Calculated properties

transition-state theory on RPBE//r2SCAN+rVV10 predicts that the etch step (*Ge)2Ge(OH)2 + H2O(g) → (*Ge)Ge(OH)3 + *GeH (H2O breaking the Ge-Ge back bond; once the site has reacted with 1 H2O) on H/Ge(111) at a coverage of one H on every top-layer Ge atom (1.25 nm² supercell) (remark: r2SCAN+rVV10 missed its lab check on barriers) has a log10 of the rate of crossing the barrier in s⁻¹ (from the gas at 1 Torr, per free site, 25 °C) of -21.7, a log10 of the rate of crossing the barrier in s⁻¹ (from the gas at 1 Torr, per free site, 250 °C) of -11.5, a log10 of the rate of crossing the barrier in s⁻¹ (from the gas at 1 Torr, per free site, 600 °C) of -6.0 and a log10 of the rate constant of crossing the barrier in s⁻¹ (from the adsorbed state, 25 °C) of -14.1.
HSE06 at r2SCAN's lattice predicts that Ge on Al's site next to interstitial N in wurtzite AlN (P63mc) (charge +1, Cs symmetry) has a bond length N-N (at the defect) of 1.341 Å.
RPBE//rev-vdW-DF2 gives adsorbed Al(CH3)Cl splitting into adsorbed AlCl and CH3 on θ-CuAl2(101) (Al/Cu-terminated) an activation barrier from the adsorbed reactant of 0.63 eV.
r2SCAN predicts that BAs (space group F-43m) doped with Be to 2.3×10²¹ cm⁻³ (6.25% substitution of B) (periodically repeated neutral dopants, lattice constants fixed at the undoped r2SCAN values, no SOC) (remark: not checked against measurements) has a band velocity relative to the undoped band's (corrected for the array's band folding, at the Fermi surface) of 0.98, a spectral weight kept by the unfolded band (at the Fermi surface) of 85 %, a share of the band on Be (at the Fermi surface) of 5.2 % and a share of the band on the replaced atom before doping (at the Fermi surface) of 2.8 %.
HSE06 gives the Cl–vacancy complex (Cl_C–Va_Si) in 4H-SiC (P63mc) (on a hexagonal Si lattice site and a quasi-cubic C lattice site, total spin moment 1 μB in the +2 charge state and 2 μB in the +1 charge state) (remark: the spin is unsure; may be a broken-symmetry spin state; such values missed their lab check) an emission width at 0 K (electron capture at charge +2) of 0.33 eV and an emission width at 0 K (hole capture at charge +1) of 0.33 eV.
PBEsol predicts that a single Re adatom on Rh(111) has a distance to the nearest Rh atom (at the easiest hop's saddle) of 2.24 Å, a height above the clean surface's outermost atom (at the easiest hop's saddle) of 1.62 Å, a Bader charge (at the easiest hop's saddle) of 0.38 e and a magnitude of its Hirshfeld spin moment (at the easiest hop's saddle) of 0.00 μB.
TASK on r2SCAN geometries gives InSb (F-43m) with Te on 1.56% of the Sb sites (2.3×10²⁰ cm⁻³) (periodic array of neutral dopants, at the undoped r2SCAN+rVV10 lattice, no spin-orbit coupling) (remark: the same calculation in HSE06 missed its lab check) a calculated change in the band gap (undoped host with as many electrons in jellium) of -0.005 eV.
TASK on r2SCAN+rVV10 geometries gives 2H-MoTe2 (P63/mmc) with Hf on 4.17% of the Mo sites (5.4×10²⁰ cm⁻³) (bulk layered crystal, periodic array of neutral dopants, at the undoped r2SCAN+rVV10 lattice, site symmetry mm2, no spin-orbit coupling) (remark: not checked against measurements; another form is close in energy, and other methods may prefer it) an energy of the conduction valley at K relative to the band edge (undoped host) of 0.027 eV, a change on doping in the energy of the conduction valley at K relative to the band edge of 0.028 eV, a depth of the valence valley at K below the valence band edge (undoped host) of 0.038 eV and a change on doping in the depth of the valence valley at K below the valence band edge of -0.053 eV.
RPBE on rescaled r2SCAN geometries gives an added oxygen atom in amorphous Ti42C17N41 (no ZPVE, mean of per-cell values) (remark: not checked against measurements; a most stable site has a host atom moved to another place, and a lower one may have been missed; a cell of the glass isn't fully settled; a learned potential made the glass) a solution energy at the most stable site (per atom, from triplet O2 gas) of -3.36 eV.
PBEsol gives ZB ZnO containing aluminum dopants on 12.5% of cation sites and compensating cation vacancies at a site fraction of 6.25% (fully relaxed Zn39Al6O48 supercell, one special quasi-random structure) (remark: not checked against measurements) an energy relative to the wurtzite phase of 19.6 meV per formula unit.
PBE0-D3(BJ) on r2SCAN+rVV10 geometries gives one Ar atom in amorphous Y2Si2O7 network (at one cell's bottleneck, in a ring of 4 Y, 2 Si and 6 O atoms, centred 1.83 Å from the nearest atom of the undisturbed glass, closest contact Ar to O 2.56 Å) (remark: not checked against measurements; a learned potential made the glass; bonds of the glass change; one of the path's saddles is unconfirmed, so the barrier may be too low) a barrier to permeation (highest point of the easiest path through the glass, relative to the free gas) of 3.84 eV and a barrier to diffusion (highest point of the easiest path through the glass, relative to the lowest site) of 3.22 eV.
DD-PBE0 on HSE06 geometries gives Mn on Ga's site next to a vacancy of Ga in wurtzite GaN (P63mc) (charge +2, spin 5/2, about Cs symmetry) (remark: a state with opposed spins is lower; the ground state is unsure) a net spin on all the Ga atoms of 0.08 electrons, a net spin on all the Mn atoms of 2.06 electrons and a net spin on all the N atoms of 2.86 electrons.